Computed values

compound; space group; system; method; calculated band gap [eV]
Ca₂CuSi; Fm3̄m; on the lattice of Ca2AgSi; HSE06; 0.00